## monoclinic NaInGe₂O₆ [C2/c], 300 K
r2SCAN meta-GGA results
50% thermal conductivity accumulation frequency: 54 cm^-1
90% thermal conductivity accumulation frequency: 183 cm^-1

## Ni2FeAsO6 [R3], at 600 K
r2SCAN+U results
50% thermal conductivity accumulation frequency: 87 cm^-1
90% thermal conductivity accumulation frequency: 197 cm^-1